First-principles data

Gd16CoSi7O40 (P1) / DFT-r2SCAN / G: 55 GPa / Young's modulus (Y): 146 GPa